Calculated properties

## HgGe4Br8 (space group C2/m, No. 12)
r2SCAN+rVV10 results
barycentre of the filled part of the Br 4p band referenced to the valence band edge E_v: -2.86 eV